GGA-PBEsol run on CoNi (No. 187), (11-20) slab, 4.9 Å thick layer finished: D(E) averaged from about 0.2 eV below to about 0.2 eV above E_F = 1.429 states/eV per atom, spin polarisation near the Fermi level = -76.08 %, maximum local spin moment = 1.977 Bohr magnetons
GGA-PBEsol run on S2SnSr (No. 11), (010) slab, 10.4 Å thick layer finished: theoretical bandgap = 0.57 eV